1. gaseous IrCl3(OH), name: trichloro(hydroxo)iridium: binary-encounter-Bethe (BEB) theory on G0W0 levels//ωB97X-D3(BJ) (remark: not checked against measurements) Maxwell-averaged electron ionisation rate coefficient ⟨σv⟩ at Te = 2 eV 3.3e-16 m³/s, Maxwell-averaged electron ionisation rate coefficient ⟨σv⟩ at Te = 3 eV 3.1e-15 m³/s, Maxwell-averaged electron ionisation rate coefficient ⟨σv⟩ at Te = 5 eV 2.2e-14 m³/s, Maxwell-averaged electron ionisation rate coefficient ⟨σv⟩ at Te = 10 eV 1.2e-13 m³/s